With ωB97X-D3(BJ), we obtain for gaseous SeH(iPr)⁻ (doublet, in loosely held pieces, anion of: hydrido(isopropyl)selenium) (remark: the ion is at best metastable) a distance between the closest pair of selenium and hydrogen atoms of 1.470 Å.
With ωB97X-D3(BJ), we obtain for gaseous SeH(tBu)⁻ (doublet, in loosely held pieces, anion of: (tert-butyl)hydridoselenium) (remark: the ion is at best metastable) a distance between the closest pair of selenium and hydrogen atoms of 1.472 Å and a distance between the closest pair of selenium and carbon atoms of 4.063 Å.